Simulation summary

Compound; Symmetry; Functional; Density of states within about 0.2 eV of the Fermi level [states/eV per atom]
Sn4AlC2Se; P-6m2; HSE; 0.255